Computed values

Within ωB97M-V//ωB97X-D3(BJ), the gas-phase dissociation GeH2(PMe3)⁻ (in loosely held pieces) → GeH2⁻ + PMe3 (remark: not checked against measurements; the ion is at best metastable; a dipole-bound anion wouldn't show in this basis) is found to have a dissociation energy at 0 K of 0.23 eV.
the gas-phase dissociation MoCl2(NCMe)⁺ (rearranged) → MoCl2⁺ + MeCN (NCMe: acetonitrile) was studied in ωB97M-V//ωB97X-D3(BJ) (remark: not checked against measurements), where its dissociation energy at 0 K equals 2.88 eV.
Within ωB97M-V//ωB97X-D3(BJ), the unimolecular decomposition Si₂H₃⁻ → H + SiH₂Si⁻ in vacuum (parent molecule: disilenyl radical) (remark: not checked against measurements) is found to have a dissociation energy at 0 K of 3.19 eV.
the gas-phase dissociation GeCl2(OMe2)⁺ → GeCl(OMe2) + Cl⁺ was studied in ωB97M-V//ωB97X-D3(BJ) (remark: not checked against measurements), where its dissociation energy at 0 K equals 8.45 eV.
Within ωB97M-V//ωB97X-D3(BJ), TiH₃(SH)⁻(g) → TiH₃(g) + SH⁻(g) (remark: not checked against measurements) is found to have a dissociation energy at 0 K of 2.86 eV.
the gas-phase dissociation Si(GeH3)(OMe)3⁻ → Si(GeH3)(OMe)2⁻ + OCH3 was studied in ωB97M-V//ωB97X-D3(BJ) (remark: not checked against measurements; the ion is at best metastable), where its dissociation energy at 0 K equals 2.72 eV.
Within ωB97M-V//ωB97X-D3(BJ), the dissociation of SF₄Cl⁻ into SF₄ and Cl⁻ in the gas phase (remark: not checked against measurements) is found to have a dissociation energy at 0 K of 0.96 eV.
Within ωB97M-V//ωB97X-D3(BJ), the gas-phase dissociation TaCl4(dmp)⁻ → TaCl3(dmp)⁻ + Cl (dmp: 3-dimethylaminopropyl) (remark: not checked against measurements) is found to have a dissociation energy at 0 K of 4.62 eV.
Within ωB97M-V//ωB97X-D3(BJ), the gas-phase dissociation Ir(hfac)(cod)⁺ → Ir(cod) + hfac⁺ (rearranged) (cod: 1,5-cyclooctadiene, hfac: hexafluoroacetylacetonato) (remark: not checked against measurements) is found to have a dissociation energy at 0 K of 8.07 eV.
Within ωB97M-V//ωB97X-D3(BJ), the reaction TiH₂Cl⁺(g, rearranged) → TiH₂(g) + Cl⁺(g) (remark: not checked against measurements) is found to have a dissociation energy at 0 K of 10.23 eV.
Within ωB97M-V//ωB97X-D3(BJ), the gas-phase dissociation SeCl2⁺ → SeCl + Cl⁺ (remark: not checked against measurements) is found to have a dissociation energy at 0 K of 6.20 eV.
Within ωB97M-V//ωB97X-D3(BJ), the dissociation of HCOF⁻ into CHF and O⁻ in the gas phase (remark: not checked against measurements; the ion is at best metastable) is found to have a dissociation energy at 0 K of 5.88 eV.
Within ωB97M-V//ωB97X-D3(BJ), formation of the Cl⁺ fragment ion from gaseous NFCl₂⁺ by neutral loss of NFCl (remark: not checked against measurements) is found to have a dissociation energy at 0 K of 4.29 eV.
Within ωB97M-V//ωB97X-D3(BJ), InH⁻ → H⁻ + In (gas phase) (remark: not checked against measurements) is found to have a dissociation energy at 0 K of 1.98 eV.
Within ωB97M-V//ωB97X-D3(BJ), formation of the O⁺ fragment ion from gaseous POCl₃⁺ by neutral loss of PCl₃ (remark: not checked against measurements) is found to have a dissociation energy at 0 K of 7.96 eV.
the gas-phase dissociation GaMe3(C2H4)⁻ → GaMe2(C2H4)⁻ + CH3 was studied in ωB97M-V//ωB97X-D3(BJ) (remark: not checked against measurements), where its dissociation energy at 0 K equals 2.04 eV.